Simulation summary

With r2SCAN, we obtain for an O atom (bonded to 2 In, 1 Ga and 1 Zn; 2.75 Å from the defect) at an O vacancy holding two H (charge 0; as two H on metals; the missing O was bonded to 2 Ga and 1 Zn; nearest metals Ga at 1.9 Å, Zn at 2.1 Å, Ga at 2.5 Å, Ga at 3.1 Å and Zn at 3.4 Å) in amorphous InGaZnO4 (remark: not checked against measurements; a learned potential made the glass; with the core hole its sign may differ) an initial-state O 1s core-level binding energy shift relative to the O average in the defect-free film of 0.30 eV and an initial-state contribution to the O 1s binding energy shift, referenced to the same atom with no defect present of -0.07 eV. With r2SCAN, we obtain for an O atom (bonded to 1 In and 3 Zn; 3.13 Å from the defect) at an O vacancy holding two H (charge 0; as two H on metals; the missing O was bonded to 1 In, 1 Ga and 1 Zn; nearest metals Ga at 2.2 Å, Zn at 2.2 Å, In at 2.3 Å, Zn at 3.3 Å and Zn at 3.5 Å) in a-InGaZnO (In:Ga:Zn = 1:3:6) (remark: not checked against measurements; a learned potential made the glass; with the core hole its sign may differ) an initial-state O 1s core-level binding energy shift relative to the O average in the defect-free film of 0.01 eV and an initial-state contribution to the O 1s binding energy shift, referenced to the same atom with no defect present of 0.06 eV. Calculations on an O atom (bonded to 3 In and 1 Zn; 3.21 Å from the defect) at an O vacancy holding one H (charge +1; as H on metal; the missing O was bonded to 1 In, 1 Ga and 2 Zn; nearest metals Zn at 1.9 Å, In at 2.0 Å, Ga at 2.9 Å, Zn at 3.5 Å and Zn at 3.6 Å) in amorphous In-Ga-Zn oxide (In:Ga:Zn = 5:1:6) with r2SCAN (remark: not checked against measurements; a learned potential made the glass; includes a lasting rearrangement of the glass; without the cell's charged background, about 0.2 eV higher per unit of positive charge; with the core hole its sign may differ) yield an initial-state O 1s core-level binding energy shift relative to the O average in the defect-free film of 0.24 eV and an initial-state contribution to the O 1s binding energy shift, referenced to the same atom with no defect present of 0.12 eV. Calculations on an O atom (bonded to 2 Ga and 1 Zn; to 3 Ga and 1 Zn without the defect; 3.50 Å from the defect) at interstitial H (charge -1; as a hydroxyl; nearest metals Ga at 2.4 Å, Zn at 2.7 Å, Ga at 2.9 Å, In at 3.1 Å and In at 3.2 Å) in a-InGaZnO (In:Ga:Zn = 1:3:2) with r2SCAN (remark: not checked against measurements; a learned potential made the glass; metals trap two of the electrons, and in HSE06 such forms are almost never as stable as charge +1; includes a lasting rearrangement of the glass; without the cell's charged background, about 0.2 eV higher per unit of positive charge; with the core hole its sign may differ) yield an initial-state O 1s core-level binding energy shift relative to the O average in the defect-free film of -0.24 eV and an initial-state contribution to the O 1s binding energy shift, referenced to the same atom with no defect present of -0.97 eV. Calculations on an O atom (bonded to 2 In and 2 Ga; 2.77 Å from the defect) at an O vacancy holding one H (charge +1; as H on metal; the missing O was bonded to 3 In and 1 Zn; nearest metals In at 2.1 Å, In at 2.3 Å, Zn at 2.3 Å, In at 2.4 Å and Zn at 3.2 Å) in a-InGaZnO (In:Ga:Zn = 4:2:3) with r2SCAN (remark: not checked against measurements; a learned potential made the glass; without the cell's charged background, about 0.2 eV higher per unit of positive charge; with the core hole its sign may differ) yield an initial-state O 1s core-level binding energy shift relative to the O average in the defect-free film of 0.40 eV and an initial-state contribution to the O 1s binding energy shift, referenced to the same atom with no defect present of 0.21 eV. Calculations on an O atom (bonded to 3 In and 1 Ga; 2.89 Å from the defect) at interstitial H (charge +1; as a hydroxyl; nearest metals In at 2.6 Å, In at 2.7 Å, In at 2.8 Å, Ga at 3.0 Å and In at 3.2 Å) in a-InGaZnO (In:Ga:Zn = 10:1:1) with r2SCAN (remark: not checked against measurements; a learned potential made the glass; without the cell's charged background, about 0.2 eV higher per unit of positive charge; with the core hole its sign may differ) yield an initial-state O 1s core-level binding energy shift relative to the O average in the defect-free film of 0.56 eV and an initial-state contribution to the O 1s binding energy shift, referenced to the same atom with no defect present of 0.14 eV. With r2SCAN, we obtain for an O atom (neighbours Ga at 1.88 Å (which has 4 O), In at 2.13 Å (5 O), In at 2.20 Å (5 O), In at 2.59 Å (4 O); 2.74 Å from the defect) at an O vacancy (charge 0; the missing O was bonded to 2 In and 1 Zn; nearest metals In at 2.0 Å, Zn at 2.1 Å, In at 2.6 Å, In at 2.7 Å and Ga at 3.4 Å) in a-InGaZnO (In:Ga:Zn = 3:1:1) (remark: not checked against measurements; a learned potential made the glass; it may ionize in a larger cell; with the core hole its sign may differ) an initial-state O 1s core-level binding energy shift relative to the O average in the defect-free film of 1.07 eV and an initial-state contribution to the O 1s binding energy shift, referenced to the same atom with no defect present of 0.30 eV. Calculations on an O atom (bonded to 2 In and 1 Ga; to 2 In, 1 Ga and 1 Zn without the defect; 3.73 Å from the defect) at interstitial H (charge -1; as H on metal; nearest metals Zn at 1.8 Å, In at 1.8 Å, Zn at 3.0 Å, Ga at 3.0 Å and In at 3.0 Å) in amorphous In-Ga-Zn oxide (In:Ga:Zn = 2:1:2) with r2SCAN (remark: not checked against measurements; a learned potential made the glass; usually not the lowest form at this charge; includes a lasting rearrangement of the glass; without the cell's charged background, about 0.2 eV higher per unit of positive charge; with the core hole its sign may differ) yield an initial-state O 1s core-level binding energy shift relative to the O average in the defect-free film of -0.54 eV and an initial-state contribution to the O 1s binding energy shift, referenced to the same atom with no defect present of 0.14 eV. Calculations on an O atom (bonded to 1 In, 1 Ga and 1 Zn; 2.90 Å from the defect) at an O vacancy holding one H (charge +1; as H on metal; the missing O was bonded to 1 In and 2 Ga; nearest metals In at 1.9 Å, Ga at 2.4 Å, Ga at 2.7 Å, Zn at 3.2 Å and Zn at 3.3 Å) in a-InGaZnO (In:Ga:Zn = 2:1:1) with r2SCAN (remark: not checked against measurements; a learned potential made the glass; without the cell's charged background, about 0.2 eV higher per unit of positive charge; with the core hole its sign may differ) yield an initial-state O 1s core-level binding energy shift relative to the O average in the defect-free film of -0.59 eV and an initial-state contribution to the O 1s binding energy shift, referenced to the same atom with no defect present of -0.33 eV. Calculations on an O atom (bonded to 2 In and 1 Ga; 1.78 Å from the defect) at interstitial H (charge -1; as a hydroxyl; nearest metals In at 2.6 Å, In at 2.8 Å, In at 2.9 Å, Ga at 3.0 Å and In at 3.1 Å) in amorphous In-Ga-Zn oxide (In:Ga:Zn = 2:2:1) with r2SCAN (remark: not checked against measurements; a learned potential made the glass; the structure isn't a minimum in HSE06; metals trap two of the electrons, and in HSE06 such forms are almost never as stable as charge +1; includes a lasting rearrangement of the glass; without the cell's charged background, about 0.2 eV higher per unit of positive charge; with the core hole its sign may differ) yield an initial-state O 1s core-level binding energy shift relative to the O average in the defect-free film of -0.16 eV and an initial-state contribution to the O 1s binding energy shift, referenced to the same atom with no defect present of 0.17 eV. With r2SCAN, we obtain for an O atom (bonded to 3 In and 1 Zn; 2.43 Å from the defect) at interstitial H (charge -1; as H on metal; nearest metals In at 1.8 Å, In at 2.0 Å, In at 2.9 Å, In at 2.9 Å and In at 3.0 Å) in amorphous In-Zn-O with In:Zn = 1:1 (remark: not checked against measurements; a learned potential made the glass; usually not the lowest form at this charge; without the cell's charged background, about 0.2 eV higher per unit of positive charge; with the core hole its sign may differ) an initial-state O 1s core-level binding energy shift relative to the O average in the defect-free film of -0.40 eV and an initial-state contribution to the O 1s binding energy shift, referenced to the same atom with no defect present of -0.12 eV. Calculations on an O atom (bonded to 2 Ga and 1 Zn; 3.27 Å from the defect) at an O vacancy (charge +2; the missing O was bonded to 2 Ga and 1 Zn; nearest metals Ga at 1.7 Å, Zn at 1.9 Å, Ga at 1.9 Å, Zn at 3.3 Å and In at 3.3 Å) in a-InGaZnO (In:Ga:Zn = 1:1:2) with r2SCAN (remark: not checked against measurements; a learned potential made the glass; the structure isn't a minimum in HSE06; includes a lasting rearrangement of the glass; without the cell's charged background, about 0.2 eV higher per unit of positive charge; with the core hole its sign may differ) yield an initial-state O 1s core-level binding energy shift relative to the O average in the defect-free film of 0.16 eV and an initial-state contribution to the O 1s binding energy shift, referenced to the same atom with no defect present of 0.39 eV.